First-principles data

According to r²SCAN+rVV10, the silver aluminum selenide (103)/copper aluminum ditelluride (103) interface, coincidence cell 3 has a W_sep of 1.35 J/m2, a shortest interatomic distance across the interface of 2.42 Å and an interface dipole of 0.27 eV. According to r²SCAN, MnNb on amorphous Al2O3 (remark: a learned potential made the glass) has a workfunction of the detached gate metal of 3.735 eV and an unrelaxed work of separation of 2.459 J/m2. According to r²SCAN+rVV10, the indium (101)–Ta-ended ditantalum boride (001) (CuAl2 type) interface has a W_sep of 2.57 J/m2, a min(W_sep, 2γ_metal) of 1.03 J/m2, an equilibrium wetting angle θ_eq of 0 ° and an equilibrium interface separation d_eq of 2.42 Å. According to r²SCAN+rVV10, Pm-3m CuAu3(110) on R3m KNO3(11-20) has a shortest interatomic distance across the interface of 2.04 Å and an interface dipole of 1.26 eV. According to r²SCAN with HSE06 band edges, the hafnium carbide/SiGe (110) metal-semiconductor junction (remark: this method failed its lab check) has an n-type SBH of 0.53 eV and a p-type SBH of 0.50 eV. At the r²SCAN+rVV10 level, Y(0001) on TiSi2(001) (C54 structure) (remark: this method failed its lab check) shows a W_sep of 2.95 J/m2, a min(W_sep, 2γ_metal) of 2.42 J/m2 and an equilibrium wetting angle θ_eq of 0 °. At the r²SCAN+rVV10 level, Pt(001) on HfGeO4(001) (scheelite structure) (remark: this method failed a lab check: a work of adhesion's change between two substrates) shows a W_sep of 0.98 J/m2, a min(W_sep, 2γ_metal) of 0.98 J/m2 and an equilibrium wetting angle θ_eq of 127 °. At the r²SCAN with HSE06's opening level, amorphous SiO₂/largely crystalline HfO₂ with a layer of Ca-Sc oxide containing 75% Ca and 25% Sc (remark: a learned potential made the glass) shows a theoretical slab band gap of 4.880 eV. At the r²SCAN+rVV10 with HSE06 band edges level, P4/nmm SnO(001) on I4/mmm Ba2SnO4(001) shows a band offset VBM(SnO) − VBM(Ba₂SnO₄) of 0.89 eV and a band offset CBM(SnO) − CBM(Ba₂SnO₄) of -3.29 eV. At the r²SCAN+rVV10 level, the nickel (001)–barium fluoride (111) (fluorite type) interface shows an equilibrium interface separation d_eq of 2.09 Å. At the r²SCAN+rVV10 level, the copper gallium telluride (110)/lanthanum oxyfluoride (100) interface shows a W_sep of 1.01 J/m2, a shortest interatomic distance across the interface of 1.87 Å and an interface dipole of 2.52 eV. According to HSE06 + SOC, the interface of Al₀.₇₅Ga₀.₂₅As₀.₉₃₇₅P₀.₀₆₂₅ with gallium arsenide on GaAs(001) has a band offset CBM(GaAs) − CBM(Al₀.₇₅Ga₀.₂₅As₀.₉₃₇₅P₀.₀₆₂₅) of -0.201 eV, a band offset VBM(Al₀.₇₅Ga₀.₂₅As₀.₉₃₇₅P₀.₀₆₂₅) − VBM(GaAs) of -0.464 eV, a theoretical E_g(Al₀.₇₅Ga₀.₂₅As₀.₉₃₇₅P₀.₀₆₂₅) of 1.969 eV and a theoretical E_g(GaAs) of 1.304 eV. According to r²SCAN+rVV10 with HSE06 band edges, the gallium antimonide (100)/zirconium disulfide (0001) interface has a band offset VBM(GaSb) − VBM(ZrS₂) of 1.60 eV and a band offset CBM(GaSb) − CBM(ZrS₂) of 0.54 eV. According to r²SCAN+rVV10 with HSE06 band edges, WS2 on MgPSe3 has a band offset CBM(WS₂) − CBM(MgPSe₃) of -0.242 eV. According to r²SCAN+rVV10, the rhodium (111)–Sr-ended strontium hafnate (010) (orthorhombic perovskite type) interface (remark: this method failed a lab check: a work of adhesion's change between two substrates) has a W_sep of 1.15 J/m2, a min(W_sep, 2γ_metal) of 1.15 J/m2 and an equilibrium wetting angle θ_eq of 125 °. According to r²SCAN+rVV10, the magnesium oxide (100)/zinc diselenide (100) interface has a W_sep of 0.33 J/m2, a shortest interatomic distance across the interface of 2.95 Å and an interface dipole of -0.12 eV.